{"formula": "(110) Bi4O7 surface", "sg": "No. 2", "xc": "DFT-r2SCAN", "ionization energy [eV]": 5.2}
{"formula": "hexagonal BaTiO3", "sg": "No. 194", "xc": "G₀W₀@r2SCAN (with r2SCAN's spin-orbit coupling added)", "calculated least direct gap by G0W0 with spin-orbit coupling [eV]": 3.54, "calculated excess of the least direct gap over the band gap by G0W0 with spin-orbit coupling [eV]": 0.00}
{"formula": "MgSb2Te4", "sg": "No. 166", "xc": "HSE06 with spin-orbit coupling", "calculated band gap [eV]": 0.5}
{"formula": "Si3C", "sg": "No. 115", "xc": "DFT-r2SCAN", "bulk modulus [GPa]": 131}
{"formula": "LaBi3O4Br4", "sg": "C2/m", "xc": "r2SCAN+rVV10", "shear modulus [GPa]": 28, "Young's modulus [GPa]": 70}
{"formula": "Ti15CrSi16", "sg": "No. 8", "xc": "DFT-r2SCAN", "shear modulus [GPa]": 100, "Young's modulus [GPa]": 246}
{"formula": "ZrOTe", "sg": "P4/nmm", "xc": "DFT-r2SCAN", "net magnetic moment [μB/atom]": 0.0}
{"formula": "(110) sulvanite-type Cu3TaTe4 surface", "case": "sites: 1", "xc": "the study of adsorption in the RPA (on RPBE's orbitals and r2SCAN+rVV10's structures)", "adsorption energy of CO in the RPA [eV]": -1.06}
{"formula": "Y8C3O2", "sg": "No. 12", "xc": "DFT (LDA)", "formation energy [eV/atom]": -1.3}
{"formula": "LiNO3", "sg": "No. 167", "lab value": "formation enthalpy = -482.33 kJ/mol, or -0.9998 eV/atom (298 K)", "xc": "DFT-HSE06", "formation energy [eV/atom]": -0.9}
{"formula": "(102) Y16Al15CrO48 surface", "sg": "No. 2", "xc": "DFT-r2SCAN", "surface energy [J/m2]": 1.7}
{"formula": "Sr8Zr7MoO24", "sg": "P-1", "xc": "r2SCAN0", "largest atomic moment [μB]": 1.08, "magnetisation [T]": 0.00, "lead of parallel spins over the best other order [meV per magnetic atom]": -2}
{"formula": "Ti15MnSi16", "sg": "No. 8", "xc": "DFT (LDA)", "calculated band gap [eV]": 0.0}
{"formula": "Sr7Cu16FeO24", "sg": "No. 8", "xc": "r2SCAN+U", "formation energy [eV/atom]": -1.5}
{"formula": "popovite (Cu5O2(AsO4)2)", "xc": "r2SCAN+U+rVV10", "density [g/cm³]": 5.42, "energy above competing phases [meV/atom]": 12}
{"formula": "Y3ScO6", "sg": "Ia-3", "case": "Pt on Sc's site", "xc": "r2SCAN, against HSE06's band edges", "defect's donor level, below the conduction-band bottom [eV]": 2.46, "defect's acceptor level, above the valence-band top [eV]": 2.90, "defect's deepest level, from the nearer band edge [eV]": 2.46, "peak of the defect's emission [eV]": 1.27, "defect's classical barrier to capture [eV]": 0.28}